{"compound": "clean m-HfO2(-111)", "system": "surface Hf atom (bonded to 5 O, and to O of the adsorbate; 1.1 Å below the adsorbate-free surface's top heavy atom) beside intact adsorbed CF3COOH, coverage 0.76 per nm²", "method": "PBEsol ΔSCF on r²SCAN+rVV10 geometries", "remark": "its lab check passed, but had no case like this; at best metastable, as a reacted form is lower; a bond of the surface opens; less sure for a transition metal in a compound", "core-level Hf 4f7/2 binding-energy shift (relative to the substrate's own line) [eV]": -0.03}
{"compound": "first transition state of OH⁻-induced aqueous scission of the Si-Si bond in Si(SiH3)2(OH)-SiH3, a silicon cluster model", "system": "2 further explicit waters, etchant at 1 mol/L, associative path; at this point: Si-O forms and H transfer", "method": "ωB97M-V/SMD//B3LYP-D4", "Si-Si Wiberg bond order (bond to the leaving group)": 0.94, "intrinsic atomic orbital charge on the central Si [e]": 0.58, "intrinsic atomic orbital charge on the leaving Si [e]": 0.35, "Si-O Wiberg bond order (forming bond)": 0.12}
{"compound": "the reaction CH3CH2I* → C2H5* + I* on Rh(111) precovered with 1.9 (Cp) per nm²", "system": "1.57 nm² cell", "method": "harmonic transition-state theory on RPBE//rev-vdW-DF2", "remark": "any barrier to entering the layer is left out", "log10 of the reaction probability per collision from the gas (300 °C, if the layer doesn't block it)": -8.8}
{"compound": "Nb (niobium)", "space_group": "Im-3m", "system": "La_Nb", "method": "PBEsol on r²SCAN geometries", "remark": "not checked against measurements", "solution energy (against bulk La) [eV]": 1.65}
{"compound": "nonpolar orthorhombic Pbcn HfO2 co-doped with 6.25% La on the cation sublattice and 3.12% H on the anion sublattice", "system": "stress-free, one quasi-random Hf30La2O62H2 cell", "method": "GGA-PBEsol", "remark": "not checked against measurements", "energy relative to the polar Pca21 phase [meV per formula unit]": 65.0}
{"compound": "α-cristobalite SiO2 (101) with silanol number αOH = 4.9 nm⁻² (single silanols)", "system": "O atom (in C5H7NiO2; bonded to C and Ni; one of 2 alike) of the adsorbed product of the step O-H* + Ni(acac)2 → O-Ni(acac)* + Hacac, coverage 0.61 per nm²", "method": "PBEsol ΔSCF on r²SCAN+rVV10 geometries", "remark": "its lab check passed, but had no case like this; the product may have lower forms", "core-level O 1s binding energy (from the vacuum level of the adsorbate-free surface, calibrated to one measured line) [eV]": 537.56, "core-level O 1s binding-energy shift (relative to the substrate's own line) [eV]": -0.38}
{"compound": "amorphous In-Zn oxide (In:Zn = 1:3)", "system": "Zn atom (bonded to 4 O; 3.79 Å from the defect) (the higher in coupling of 2 such) at an O vacancy with one H 3.4 Å away (charge -1; as H on metal; the missing O was bonded to 4 Zn; the metals nearest to the vacant site are In at 1.8 Å, Zn at 1.9 Å, Zn at 1.9 Å, Zn at 2.7 Å and Zn at 3.1 Å)", "method": "HSE06 on r²SCAN geometries", "remark": "such values missed their lab check; a learned potential made the glass; it may ionize in a larger cell; metals trap two of the electrons, and in HSE06 such forms are almost never as stable as charge +1", "quadrupole coupling C_Q of ⁶⁷Zn [MHz]": -13.5}
{"compound": "PbZrO3", "space_group": "Pbam", "system": "Mn on Zr's site, with the pure elements as reservoirs", "method": "rev-vdW-DF2 with HSE06 band edges", "remark": "not checked against measurements", "formation energy with Fermi level in mid gap [eV]": 5.53, "most stable charge with Fermi level in mid gap [e]": 0.00}